Calculated properties

Calculations on PtNi5 (C2/m) with GGA-PBEsol yield a length of lattice vector a of 12.93 Å, a cell length b of 2.567 Å, a unit cell dimension c of 4.322 Å, a crystallographic density D$_x$ of 11.95 g/cc, an average nearest-neighbor distance ⟨d$_{NN}$⟩ of 2.454 Å and an angle β between the conventional lattice vectors a and c of 108.8 deg.

Calculations on ZrSSe (P63mc) with r2SCAN+D3(BJ) yield a length of lattice vector a of 3.628 Å and a unit cell dimension c of 12.67 Å.

Calculations on a W atom occupying a Nb lattice site (W$_{\mathrm{Nb}}$) (site 1 of 3) in ordered Ta$_{0.5}$Nb$_{0.5}$P (No. 8) (1 out of 9) with r²SCAN yield a length of lattice vector a of 15.14 Å, a cell length b of 3.326 Å, a unit cell dimension c of 9.978 Å, a mean dopant–neighbour distance over the 6 closest atoms of 2.506 Å and a change in cell volume per atom of -0.643 %.

Experimentally, SnS2 (P-3m1) has a density of 4.3 g/cm³. With GGA-PBE, we obtain for SnS$_2$ (No. 227) a length of lattice vector a of 10.53 Å, a crystallographic density D$_x$ of 4.160 g/cc, an average nearest-neighbor distance ⟨d$_{NN}$⟩ of 2.599 Å and a shortest nearest-neighbor distance of 2.599 Å.

Calculations on ordered Ba$_{0.5}$Sr$_{0.5}$F$_2$ (No. 31) with GGA-PBE yield a length of lattice vector a of 4.018 Å, a cell length b of 6.631 Å, a unit cell dimension c of 7.761 Å, a crystallographic density D$_x$ of 4.833 g/cc, an average nearest-neighbor distance ⟨d$_{NN}$⟩ of 2.533 Å and a shortest nearest-neighbor distance of 2.460 Å.

Experiment gives Pb2SnO4 (P42/mbc) a = 8.738 Å (tetragonal). With GGA-PBE, we obtain for lead-tin yellow type I (Pb$_2$SnO$_4$) (No. 135) a length of lattice vector a of 8.924 Å and a unit cell dimension c of 6.481 Å.

Calculations on a 2D sheet of Mg$_2$ZnCl$_6$ with r²SCAN yield a length of lattice vector a of 3.600 Å, a cell length b of 18.69 Å, an average nearest-neighbor distance ⟨d$_{NN}$⟩ of 2.480 Å, a z$_{max}$ − z$_{min}$ of the atomic positions of 2.747 Å and a mean Zn–neighbor distance (6 nearest neighbors) of 2.471 Å.

Calculations on InGa$_5$P$_6$ (No. 156) with GGA-PBE yield a length of lattice vector a of 3.931 Å and a unit cell dimension c of 19.49 Å.

Calculations on a Bi atom occupying a Te lattice site (Bi$_{\mathrm{Te}}$) in ordered GaTe$_{0.5}$Se$_{0.5}$ (No. 160) (25% Bi-doped, at a (0001) biaxial strain of -1.2% (ordered structure's axes)) with rev-vdW-DF2 yield a length of lattice vector a of 3.913 Å, a unit cell dimension c of 25.16 Å, a mean dopant–neighbour distance over the 3 closest atoms of 2.751 Å and a change in cell volume per atom of 1.435 %.

With r²SCAN, we obtain for bromine substituting for chlorine in tetragonal K₂PtCl₄ (P4/mmm) (1 in 16) a length of lattice vector a of 7.059 Å, a unit cell dimension c of 4.141 Å, a ⟨d$_{NN}$⟩ at the dopant site of 2.440 Å and a change in cell volume per atom of 1.046 %.

Calculations on a Cl atom occupying a C lattice site (Cl$_{\mathrm{C}}$) (site 1 of 3) in Ta$_4$C$_3$ (No. 160) (1 out of 12) with GGA-PBE yield a length of lattice vector a of 3.163 Å, a unit cell dimension c of 31.08 Å, a mean dopant–neighbour distance over the 6 closest atoms of 2.467 Å and a change in cell volume per atom of 3.101 %.

With GGA-PBEsol, we obtain for a Si atom occupying an Al lattice site (Si$_{\mathrm{Al}}$) in ordered AlSb$_{0.25}$As$_{0.75}$ (No. 111) (3.12% Si doping, +1.5% biaxial strain in the (001) plane) a length of lattice vector a of 5.891 Å, a unit cell dimension c of 5.679 Å, a mean dopant–neighbour distance over the 4 closest atoms of 2.470 Å and a change in cell volume per atom of -0.359 %.